Calculated properties

Compound	Case	Method	Largest force drawing W back toward the surface [eV/Å]	Height gained by the tungsten atom at the force maximum [Å]	Ejection angle from the surface normal as the W clears the surface [deg]	Lateral kinetic energy of the W atom as it clears the surface [eV]	Instantaneous kinetic energy of the substrate atoms as the W breaks clear [eV]	Largest slab-atom displacement at the moment the ejected W comes clear [Å]
O-modified W(110) (7.1 O nm⁻² added to the bare surface)	recoil ejection of W from the surface, W given 14.09 eV along the outward surface normal, 10 W-W and 2 W-O bonds to the rest of the surface, Δz = 1.15 Å below the highest atom, 0.85 nm² cell, 0 K, single run	r²SCAN molecular dynamics	5.44	0.47	30	0.24	1.31	0.57